Computed values

Ta2Nb3C4 [C2/m] | DFT (r2SCAN) | imaginary dielectric function ε_2 (interband only) at 3 eV: 16 | imaginary dielectric function ε_2 (interband only) at 5 eV: 11
AlCa2Si [No. 38] | DFT (r2SCAN) | imaginary dielectric function ε_2 (interband only) at 0.5 eV: 2.6 | imaginary dielectric function ε_2 (interband only) at 0.75 eV: 3.7 | imaginary dielectric function ε_2 (interband only) at 1 eV: 10 | imaginary dielectric function ε_2 (interband only) at 1.25 eV: 9.6 | imaginary dielectric function ε_2 (interband only) at 1.5 eV: 16 | imaginary dielectric function ε_2 (interband only) at 2 eV: 16
InTiHf6 [No. 123] | DFT (r2SCAN) | imaginary dielectric function ε_2 (interband only) at 3 eV: 12 | imaginary dielectric function ε_2 (interband only) at 5 eV: 8.9
Ru5Zr2GeSi2 [No. 127] | DFT (r2SCAN) | imaginary dielectric function ε_2 (interband only) at 3 eV: 21 | imaginary dielectric function ε_2 (interband only) at 5 eV: 12
HfZr6In5 [P2/m] | DFT (r2SCAN) | imaginary dielectric function ε_2 (interband only) at 0.5 eV: 87 | imaginary dielectric function ε_2 (interband only) at 0.75 eV: 55 | imaginary dielectric function ε_2 (interband only) at 1 eV: 41 | imaginary dielectric function ε_2 (interband only) at 1.25 eV: 26 | imaginary dielectric function ε_2 (interband only) at 1.5 eV: 24 | imaginary dielectric function ε_2 (interband only) at 2 eV: 18
Sc2PdPt2Zn [Ibam] | DFT (r2SCAN) | imaginary dielectric function ε_2 (interband only) at 0.5 eV: 79 | imaginary dielectric function ε_2 (interband only) at 0.75 eV: 64 | imaginary dielectric function ε_2 (interband only) at 1 eV: 45 | imaginary dielectric function ε_2 (interband only) at 1.25 eV: 31 | imaginary dielectric function ε_2 (interband only) at 1.5 eV: 26 | imaginary dielectric function ε_2 (interband only) at 2 eV: 26
AuPt5Y6 [No. 65] | DFT (r2SCAN) | imaginary dielectric function ε_2 (interband only) at 3 eV: 6.1 | imaginary dielectric function ε_2 (interband only) at 5 eV: 13
AuLaCaGe [No. 216] | DFT (r2SCAN) | imaginary dielectric function ε_2 (interband only) at 0.5 eV: 142 | imaginary dielectric function ε_2 (interband only) at 0.75 eV: 46 | imaginary dielectric function ε_2 (interband only) at 1 eV: 28 | imaginary dielectric function ε_2 (interband only) at 1.25 eV: 32 | imaginary dielectric function ε_2 (interband only) at 1.5 eV: 23 | imaginary dielectric function ε_2 (interband only) at 2 eV: 19